Calculated properties

Formula; Space group; System; Method; Remark; Result; experiment
hexagonal KZnCO3F; P-6c2; -; DFT-HSE06; -; calculated minimum direct band gap 6.33 eV; -
LuSF; R-3m; -; DFT-HSE06; -; "calculated minimum direct band gap 4.31 eV; calculated band gap with SOC 3.31 eV"; -
hexagonal Y10Sb3Te3; P-62m; -; r2SCAN+rVV10; -; K0 71 GPa; -
orthorhombic ZrSc4N5(105); Immm; -; DFT-r2SCAN; -; surface energy per unit area 1.43 J/m^2; -
trigonal Zr5K4O12; P-3m1; -; r2SCAN+rVV10; -; "mass density 4.37 g/cm3; energy relative to the most stable decomposition products -26 meV per atom; energy of cohesion 6.46 eV per atom"; -
monoclinic Hf6N5; C2/m; -; DFT-r2SCAN; -; "mass density 13.66 g/cm3; energy relative to the most stable decomposition products 39 meV per atom; energy of cohesion 7.39 eV per atom; DOS at the Fermi level 0.33 per eV per atom"; -
LaAuIn; P-62m; -; DFT-r2SCAN; -; "mass density 9.81 g/cm3; energy relative to the most stable decomposition products -44 meV per atom; energy of cohesion 4.12 eV per atom; DOS at the Fermi level 0.44 per eV per atom"; -
orthorhombic MgTbCsTe3; Cmcm; -; DFT-HSE06; 4f levels left out; "calculated minimum direct band gap 2.51 eV; calculated band gap with SOC 2.16 eV"; -
tetragonal Ga3CuAs2Se2; P-4m2; -; r2SCAN+rVV10; -; average volume per atom 22.0 Å3/atom; -
monoclinic InNi2Ge; P2_1/c; -; DFT-r2SCAN; -; enthalpy of formation -0.21 eV per atom; -
orthorhombic Nb15RhN16; Fmm2; -; DFT-r2SCAN; -; "mass density 8.36 g/cm3; energy relative to the most stable decomposition products 106 meV per atom; energy of cohesion 6.76 eV per atom; DOS at the Fermi level 0.18 per eV per atom"; -
tetragonal Ga2MgGeN4; I-42m; -; DFT (LDA); -; enthalpy of formation -0.79 eV per atom; -
tetragonal Ni4VNb4P4; I4/m; -; DFT-r2SCAN; -; average volume per atom 13.0 Å3/atom; -
orthorhombic Sn2Sb2Se5; Pnma; -; r2SCAN+rVV10; -; enthalpy of formation -0.35 eV per atom; Sn2Sb2Se5 (phase not stated): formation enthalpy = -338.6 kJ/mol (298 K, EMF)
orthorhombic Nb3GaO9(210); Pmc2_1; -; DFT-r2SCAN; -; E_vac − E_VBM 7.40 eV; -
orthorhombic Rh2Y3Si3; Cmcm; -; DFT-r2SCAN; -; net magnetic moment μ 0.00 Bohr magnetons per atom; -
orthorhombic AgSrGe2; Pnma; -; DFT-r2SCAN; -; average volume per atom 23.1 Å3/atom; -
rhombohedral In2AgLi2(01-18); R-3m; -; DFT-r2SCAN; -; work function 3.65 eV; -
cubic Cr4GaSe8; F-43m; -; DFT-r2SCAN; -; average volume per atom 21.7 Å3/atom; -
rhombohedral PdRb6Ge2(01-12); R-3m; -; DFT-PBEsol; -; work function 1.96 eV; -
LaTh2As3; Immm; -; r2SCAN+rVV10; -; enthalpy of formation -1.69 eV per atom; -
rhombohedral Ga3Rh4Si; R3; -; DFT-r2SCAN; -; average volume per atom 13.8 Å3/atom; -
orthorhombic Tm3As2S; Immm; -; DFT-r2SCAN; -; "elongation of the crystal's equilibrium form 1.03; equilibrium morphology flatness 1.003; weighted surface energy of the Wulff shape 0.77 J/m^2; formation energy E_f of 5 nm NPs -1.819 eV per atom; sphericity (Wulff construction) 0.81"; -
rhombohedral GaGeSe(0001); R-3m; -; DFT-r2SCAN; -; E_vac − E_VBM 5.18 eV; -
MgZnSe2; P-4m2; As on Se's site; r2SCAN+rVV10, against HSE06's band edges; -; "depth of the donor charge transition level from the CBM 2.69 eV; acceptor ionization energy 1.22 eV; deepest defect level measured from the nearest band edge 1.22 eV"; -
monoclinic Ir5Mn; P2/m; element: Ir; r2SCAN, with a core hole; -; "site-averaged iridium 4f7/2 XPS binding energy calculated with a core hole 60.51 eV; range of Ir 4f7/2 core-level binding energies across sites 0.22 eV"; -
trigonal CrMg32Bi15O72; P3; -; DFT-r2SCAN; the magnetic order is undecided; net magnetic moment μ 0.01 Bohr magnetons per atom; -
tetragonal MoSc2O6(110); P4_2/mnm; -; band alignment in G0W0 (on r2SCAN's bands); -; E_vac − E_CBM (G0W0, most stable face) 4.76 eV; -
tetragonal In2Ti5Sb; I4/mmm; -; DFT-r2SCAN; -; "mass density 6.70 g/cm3; energy relative to the most stable decomposition products 12 meV per atom; energy of cohesion 4.19 eV per atom; DOS at the Fermi level 0.80 per eV per atom"; -
tetragonal BaLi2Se2; I4/mmm; -; DFT-r2SCAN; -; average volume per atom 23.3 Å3/atom; -
rhombohedral In2S3; R-3m; -; r2SCAN+rVV10; -; interlayer sliding barrier 1.99 meV Å⁻²; -
trigonal Cu2SrGeS4; P3_221; -; DFT-HSE06; -; calculated band gap 2.39 eV; Cu2SrGeS4 (trigonal): band gap = 2.8 eV